{"compound": "tetragonal MoSiGe", "space_group": "I4mm, No. 107", "method": "HSE", "calculated E_gap [eV]": 0.00}
{"compound": "(11-20)-oriented rhombohedral Sc4Ru2ZnGa surface", "space_group": "R-3m, No. 166", "system": "film thickness 11.4 Å", "method": "GGA-PBEsol", "surface energy σ [J/m^2]": 1.59}
{"compound": "(010)-oriented orthorhombic Sr2GeO4 surface", "space_group": "Fddd, No. 70", "system": "film thickness 5.2 Å", "method": "optB86b-vdW", "remark": "doubtful: it includes the strain energy of another functional's geometry", "surface energy σ [J/m^2]": 0.75}
{"compound": "rhombohedral TlSnCl3", "space_group": "R3c, No. 161", "system": "neutral Sn_Tl defect, supercell of 30 atoms", "method": "GGA-PBEsol", "cell spin magnetic moment [μB]": 1, "max. atomic spin moment ms [μB]": 0.267}
{"compound": "monoclinic CaPbBi2As2O12", "space_group": "C2, No. 5", "method": "HSE", "remark": "doubtful: it includes the strain energy of another functional's geometry", "mixing enthalpy with respect to P312 CaBiAsO6 and P312 PbBiAsO6 [meV/atom]": 7.038}
{"compound": "monoclinic V9Ir", "space_group": "C2/m, No. 12", "method": "vdW-DF2", "remark": "doubtful: it includes the strain energy of another functional's geometry", "formation energy [eV per atom]": -0.14}
{"compound": "(100)-oriented monoclinic In3BiSe surface", "space_group": "P21/m, No. 11", "system": "film thickness 13.0 Å", "method": "GGA-PBEsol", "surface energy σ [J/m^2]": 0.44}
{"compound": "orthorhombic Ta2NbW2Mo2", "space_group": "Amm2, No. 38", "method": "HISS", "calculated E_gap [eV]": 0.00}